Simulation summary

At the HSE06 hybrid DFT level, a substitutional manganese atom (Mn_Si) in Si (-2 charge state, S = 5/2, nearly tetrahedral (Td) symmetry) shows a N↑ − N↓ summed over all Mn atoms of 4.57 electrons and a N↑ − N↓ summed over all Si atoms of 0.43 electrons.
According to PBEsol on HSE06 geometries, manganese incorporated on the zinc sublattice (Mn_Zn) in zinc oxide ZnO (charge q = +1, electron spin 2, symmetry ≈ Cs) has a N↑ − N↓ summed over all Mn atoms of 3.58 electrons, a N↑ − N↓ summed over all O atoms of 0.35 electrons and a N↑ − N↓ summed over all Zn atoms of 0.08 electrons.